Simulation summary

formula & space group & theory & result \\
\hline
EuHg & Pm-3m & r²SCAN & ε$_{1}$ at 633 nm -5.6; optical dielectric constant (imaginary part, 633 nm) 12 \\
orthorhombic Rh$_{2}$GeAs & No. 31 & r²SCAN & unscreened Drude plasma energy 3.58 eV; unscreened plasma energy (minimum over polarisation directions) 2.43 eV; first (lowest) plasmon energy 20.06 eV; solar energy absorption of an opaque layer 50 %; daylight transmittance of a 10 nm film 21 %; width of the hyperbolic frequency range 0.13 eV \\
trigonal Li$_{2}$Sr$_{3}$Mg$_{2}$Bi$_{4}$ & No. 164 & r2SCAN+rVV10 & V$_{zz}$ at the Li nucleus 0.21 ×10²¹ V/m²; electric field gradient asymmetry η at the lithium nucleus 0.00; absolute value of the nuclear quadrupole coupling constant of lithium 0.205 MHz; Li NQR frequency ν$_{NQR}$ (highest line) 0.102 MHz; V$_{zz}$ at the Mg nucleus -0.053 ×10²¹ V/m²; electric field gradient asymmetry η at the magnesium nucleus 0.00 \\
rhombohedral CaAg$_{3}$Sn$_{3}$ & No. 148 & r²SCAN & electron occupation of the 4d subshell per silver atom 9.8; silver 4d band centre (filled states only, Fermi level at zero) -5.14 eV; electron occupation of the 5s subshell per tin atom 1.6; tin 5s band centre (filled states only, Fermi level at zero) -7.14 eV; electron occupation of the 5p subshell per tin atom 3.0; tin 5p band centre (filled states only, Fermi level at zero) -2.74 eV \\